* Sn2PtS3Se3 (Cm), sheet, 2 layers: optB86b-vdW computed direct band gap 1.125 eV